Computed values

Within r²SCAN+rVV10, tolbachite (CuCl2) (C2/m) is found to have a net moment of 0.00 μB/atom. Within DFT-PBE, CaNi2O4 (I4_1/a) is found to have a net moment of 0.29 μB/atom. In the lab, Ni3Al (Pm-3m) shows a saturation moment per atom of 0.0575 μB (L12). Within DFT-PBE, L12 Ni3Al is found to have a net moment of 0.17 μB/atom. Within SCAN, Ag3CdNiSe4 (P-43m) is found to have a net moment of 0.13 μB/atom.